First-principles data

| crystal | system | method | remark | Hf 4f7/2 CLS relative to the substrate component [eV] |
|---|---|---|---|---|
| fluorinated (1̄11) face of monoclinic-phase HfO₂ carrying 18.3 fluorine atoms per square nanometer | surface Hf atom (bonded to 3 O and 4 F, and to As of the adsorbate; 2.1 Å below the adsorbate-free surface's top heavy atom) beside intact adsorbed AsH3, surface coverage 0.76 nm⁻² | HSE06 ΔSCF on r2SCAN+rVV10 geometries | its lab check passed, but had no case like this; the surface is metastable, as it has a lower form; a bond of the surface opens; less sure for a transition metal in a compound | 0.90 |